Computed values

With harmonic transition-state theory on rev-vdW-DF2, we obtain for the reaction Si2H6* → 2 SiH3* on Ni/Si-terminated NiSi(010) (axes b < a < c) (remark: this method missed its lab check on barriers) a reactive sticking coefficient at 300 °C (log10) of 0.0.
With harmonic transition-state theory on rev-vdW-DF2, we obtain for dissociation of adsorbed Mo((CH3)3CN)2(N(CH3)2)2 into Mo((CH3)3CN)2(N(CH3)2) and N(CH3)2, both adsorbed, on molybdenum (321) precovered by 16.2 B atoms per square nanometre (1.67 nm² cell) (remark: this method missed its lab check on clean surfaces' barriers; may be too fast, as any rise to the separated fragments isn't counted) a reactive sticking coefficient at 300 °C (log10) of 0.0.
With harmonic transition-state theory on optB88-vdW//rev-vdW-DF2, we obtain for H elimination from adsorbed Co(CH2CHCH2)(CO)3 to adsorbed Co(CH2CHCH)(CO)3 on Si-terminated CoSi2(111) already carrying 8.1 H/nm² (1.49 nm² cell) (remark: the same calculation in rev-vdW-DF2 missed its lab check on clean surfaces' barriers; the layer has a lower arrangement that the search missed; the barrier may be far too high, as the path may not begin at the reactant's lowest pose; any barrier to entering the layer is left out; may be too fast, as any rise to the separated fragments isn't counted) a decadic logarithm of the reactive sticking coefficient at 300 °C in the absence of blocking by the layer of -1.7.
Calculations on the reaction CH3CH2I* → C2H5* + I* on Ir(111) precovered with 1.9 (MeCp) per nm² (1.61 nm² cell) with harmonic transition-state theory on optB88-vdW//rev-vdW-DF2 (remark: the same calculation in rev-vdW-DF2 missed its lab check on clean surfaces' barriers; any barrier to entering the layer is left out; further bonds break past the saddle) yield a decadic logarithm of the reactive sticking coefficient at 300 °C in the absence of blocking by the layer of 0.0.